Ti3WO8 (titanium tungsten oxide) in P2, #3
functional: OFR2
average DOS within approximately ±0.4 eV of the Fermi level: 0.475 states/eV per atom
spin polarization near the Fermi level: 55.15 %
maximum site-projected spin moment: 0.906 μ_B

ordered AlP0.5As0.5 in P-6m2, #187, Si atom occupying an As lattice site, substituted fraction x = 1/9
functional: r²SCAN+SOC
average DOS within approximately ±0.4 eV of the Fermi level: 0.204 states/eV per atom

BaLa2Mn2O7 (barium lanthanum manganese oxide) in I4/mmm, #139
functional: HSE06
average DOS within approximately ±0.4 eV of the Fermi level: 0.064 states/eV per atom
spin polarization near the Fermi level: 100 %
maximum site-projected spin moment: 3.675 μ_B

cobalt cyanamide (CoCN2) in P63/mmc, #194
functional: r²SCAN+rVV10
average DOS within approximately ±0.4 eV of the Fermi level: 0.337 states/eV per atom

Fe3GaSi2 (iron gallium silicide) in P6/mmm, #191
functional: PBEsol
average DOS within approximately ±0.4 eV of the Fermi level: 0.618 states/eV per atom
spin polarization near the Fermi level: -54.04 %
maximum site-projected spin moment: 1.430 μ_B

ScZr5Ru4 intermetallic in P4/mmm, #123, Ta atom occupying a Zr lattice site (site 3 of 3), substituted fraction x = 1/20
functional: r²SCAN+SOC
average DOS within approximately ±0.4 eV of the Fermi level: 0.725 states/eV per atom

Ba2YbReO6 (barium ytterbium rhenium oxide) in Fm-3m, #225
functional: rev-vdW-DF2
average DOS within approximately ±0.4 eV of the Fermi level: 0.518 states/eV per atom

CaZnSn intermetallic in F-43m, #216, Ga atom occupying a Sn lattice site, substituted fraction x = 1/8
functional: vdW-DF2
average DOS within approximately ±0.4 eV of the Fermi level: 0.194 states/eV per atom

MgY2Ni9 intermetallic in C2/m, #12
functional: AM05
average DOS within approximately ±0.4 eV of the Fermi level: 1.053 states/eV per atom

Pt8Cu in I4/mmm, neutral Cu-on-Pt antisite (next to 2 Cu and 10 Pt), 27-atom cell
functional: HSE06
average DOS within approximately ±0.4 eV of the Fermi level: 0.750 states/eV per atom

Ga5N2P2Sb in Cm, #8
functional: rVV10
average DOS within approximately ±0.4 eV of the Fermi level: 0.167 states/eV per atom

ordered PtSe1.5Te0.5 in P3m1, #156, neutral Pt vacancy (site 2 of 4), simulation box of 36 atoms
functional: HSE06+D3(BJ)
average DOS within approximately ±0.4 eV of the Fermi level: 0.245 states/eV per atom

MgZr2 intermetallic in C2/m, #12
functional: HSE06
average DOS within approximately ±0.4 eV of the Fermi level: 0.481 states/eV per atom

BaAg6P2 (barium silver phosphide) in P4/mmm, #123
functional: SG4
average DOS within approximately ±0.4 eV of the Fermi level: 0.296 states/eV per atom

Zr3Co2PdAl3 intermetallic in P31m, #157
functional: LDA
average DOS within approximately ±0.4 eV of the Fermi level: 0.601 states/eV per atom

MoMn2Si (molybdenum manganese silicide) in C2/m, #12
functional: SCAN
average DOS within approximately ±0.4 eV of the Fermi level: 0.466 states/eV per atom

elemental gallium-III in I4/mmm, #139
functional: HISS
average DOS within approximately ±0.4 eV of the Fermi level: 0.335 states/eV per atom

Al5BN3As3 in P3m1, Si substituting for As (site 3 of 3), 1 in 12
functional: r²SCAN+SOC
average DOS within approximately ±0.4 eV of the Fermi level: 0.093 states/eV per atom

Y4PtGa12 in Im-3m, Ge substituting for Ga (9-fold site), 1 in 24
functional: r²SCAN+SOC
remark: doubtful
average DOS within approximately ±0.4 eV of the Fermi level: 0.273 states/eV per atom

Pd5AuIn2 intermetallic in I4/mmm, #139, neutral Pd vacancy (next to 4 In and 8 Pd), simulation box of 32 atoms
functional: MGGAC
remark: doubtful
average DOS within approximately ±0.4 eV of the Fermi level: 0.381 states/eV per atom

Ca5Ge3 in I4/mcm, neutral Ca vacancy (5-fold site), 32-atom cell
functional: HSE06
remark: doubtful: the average over energy may be far from the value at the Fermi level itself, and can even change the other way
average DOS within approximately ±0.4 eV of the Fermi level: 0.401 states/eV per atom

MgCu2SbS4 in I-42m, Li substituting for Cu, 1 in 8
functional: HSE06
average DOS within approximately ±0.4 eV of the Fermi level: 0.272 states/eV per atom

TiMoN in P4/nmm
functional: LDA
average DOS within approximately ±0.4 eV of the Fermi level: 0.580 states/eV per atom

Ir2PtNiAl4 intermetallic in P4mm, #99, Ru atom occupying an Ir lattice site (8-fold site), substituted fraction x = 1/8
functional: OFR2
average DOS within approximately ±0.4 eV of the Fermi level: 0.306 states/eV per atom